iridium in Fm-3m, free-standing wire, 2.15 nm across and running along [110],, 69 atoms per repeat by r²SCAN => density of states at the Fermi level 1.17 states/(eV atom)